Simulation summary

Q: What does optB88-vdW//rev-vdW-DF2 give for the reaction N2H4* → 2 NH2* on Ir(111) precovered with 7.8 Cl per nm² (1.03 nm² cell) (remark: the same calculation in rev-vdW-DF2 missed its lab check on clean surfaces' barriers; the search may have missed a lower arrangement of the layer; any barrier to entering the layer is left out; the saddle is mainly another motion than the bond's breaking)?
A: The apparent activation barrier, referenced to the gas-phase reactant is -1.15 eV.

Task: estimate the rev-vdW-DF2 result for the reaction Rh(MeCp)(chd)* → Rh(cyclo[CH2CHCHCHCHCH])(MeCp)* + H* on Rh(211) precovered with 7.9 O per nm² (1.78 nm² cell, chd: 1,3-cyclohexadiene) (remark: this method missed its lab check on clean surfaces' barriers; the surface itself rearranges; the layer rearranges into a higher form than its reference, and a lower one may exist).
Answer: apparent activation barrier, referenced to the gas-phase reactant -0.23 eV

Q: What does rev-vdW-DF2 give for the decomposition of surface-bound HCOOH to surface-bound HCOO and H on Mo(321) with 3.6 coadsorbed N(CH3)2 per nm² (surface cell area 1.11 nm²) (remark: this method missed its lab check on clean surfaces' barriers; any barrier to entering the layer is left out)?
A: The apparent activation barrier, referenced to the gas-phase reactant is -1.00 eV.

Q: What does optB88-vdW//rev-vdW-DF2 give for O2* splitting into 2 O* on Ru(10-15) precovered with 1.2 dmpd per nm² (1.69 nm² cell, dmpd: 2,4-dimethylpentadienyl) (remark: the same calculation in rev-vdW-DF2 missed its lab check on clean surfaces' barriers; any barrier to entering the layer is left out)?
A: The apparent activation barrier, referenced to the gas-phase reactant is -3.01 eV.